Crystal	Symmetry	Functional	Remark	Result
YZrIn	I4mm	r2SCAN+SOC	-	mean atomic volume 25.6 A^3/atom
Ga-III	I4/mmm	HSE	-	density of states within about 0.2 eV of the Fermi energy 0.317 states/eV per atom; avg. Fermi velocity v_F 19.34 10⁵ m/s
SrO4	C2/c	r2SCAN+D3(BJ)-ATM	-	density of states within about 0.4 eV of the Fermi energy 0.928 states/eV per atom
MoPt2Se4Te2	P-3m1	optB88-vdW	-	density of states within about 0.2 eV of the Fermi energy 0.499 states/eV per atom; spin polarization near E_F 15.35 %; maximum local spin moment 0.241 μB
MoMnIrSi	Imm2	r2SCAN+rVV10	doubtful	total magnetic moment per atom 0.52 μ_B/atom
BaAgZn2	Fm-3m	r²SCAN	-	ρ_calc 6.460 g/cc; mean NN distance 3.154 Å; lattice parameter along the a axis 7.285 Å; ⟨d_NN⟩ (Ag site, 8-fold coordination) 3.154 Å
Sc3N2	P-3m1	r²SCAN	-	bulk resistivity at room temperature 20.7 μΩ-cm
WRu2Cu	Pmmm	SOGGA11	-	mean atomic volume 14.1 A^3/atom